Computed values

r²SCAN+rVV10 run on P21/c monoclinic ZrO2 in which N occupies 3.12% and Cl occupies 3.12% of the anion sites, stress-free, Zr32O60N2Cl2 cell (remark: not checked against measurements) finished: shortest pseudocubic lattice parameter = 5.165 Å, intermediate pseudocubic lattice constant = 5.276 Å, longest pseudocubic lattice parameter = 5.287 Å
r²SCAN+rVV10 run on Hf0.5Zr0.5O2 + 6.25 at.% Y + 6.25 at.% Ta (cation basis), orthorhombic Pbca, antipolar, clamped to the polar phase's (001) plane at +2% biaxial strain, in its own lowest orientation, one quasi-random Hf14Zr14Y2Ta2O64 cell (remark: not checked against measurements) finished: shortest pseudocubic lattice parameter = 4.943 Å, intermediate pseudocubic lattice constant = 5.151 Å, longest pseudocubic lattice parameter = 5.361 Å
r²SCAN+rVV10 run on polar Pca2₁ Hf0.5Zr0.5O2 containing Er on 6.25% of cation sites together with compensating O-site vacancies on 1.56% of O sites, clamped to the polar phase's (111) plane at +2% biaxial strain, in its own lowest orientation, one quasi-random Hf15Zr15Er2O63 cell (remark: not checked against measurements) finished: shortest pseudocubic lattice parameter = 5.098 Å, intermediate pseudocubic lattice constant = 5.124 Å, longest pseudocubic lattice parameter = 5.301 Å
DFT (LDA) run on monoclinic (P21/c) HfO2 with Mg on 6.25% of the cation sites and compensating vacancies on 3.12% of the O sites, clamped to the polar phase's (001) plane at -2% biaxial strain, in its own lowest orientation, one quasi-random Hf30Mg2O62 cell (remark: not checked against measurements) finished: shortest pseudocubic lattice parameter = 4.882 Å, intermediate pseudocubic lattice constant = 5.052 Å, longest pseudocubic lattice parameter = 5.303 Å
DFT (PBEsol) run on HfO2 + 6.25 at.% Y (cation basis), orthorhombic Pbca, antipolar, with 1.56% of O sites empty to balance the dopant charge, clamped to the polar phase's (001) plane at +2% biaxial strain, in its own lowest orientation, one quasi-random Hf30Y2O63 cell (remark: not checked against measurements) finished: shortest pseudocubic lattice parameter = 4.947 Å, intermediate pseudocubic lattice constant = 5.134 Å, longest pseudocubic lattice parameter = 5.346 Å
DFT (r2SCAN) run on Ti:ZrO2 in the antipolar Pbca phase, 12.5 cation% Ti, clamped to the polar phase's (001) plane at 0% biaxial strain, in its own lowest orientation, one quasi-random Zr28Ti4O64 cell (remark: not checked against measurements) finished: shortest pseudocubic lattice parameter = 4.988 Å, intermediate pseudocubic lattice constant = 5.030 Å, longest pseudocubic lattice parameter = 5.295 Å
DFT (r2SCAN) run on monoclinic (P21/c) Hf0.5Zr0.5O2 with La on 9.38% of the cation sites and V on 9.38% of the cation sites, stress-free, one quasi-random Hf13Zr13La3V3O64 cell (remark: not checked against measurements) finished: shortest pseudocubic lattice parameter = 5.161 Å, intermediate pseudocubic lattice constant = 5.195 Å, longest pseudocubic lattice parameter = 5.415 Å
DFT (r2SCAN) run on ZrO2 + 6.25 at.% Al + 6.25 at.% V (cation basis), orthorhombic Pbca, antipolar, stress-free, one quasi-random Zr28Al2V2O64 cell (remark: not checked against measurements) finished: shortest pseudocubic lattice parameter = 4.994 Å, intermediate pseudocubic lattice constant = 5.069 Å, longest pseudocubic lattice parameter = 5.220 Å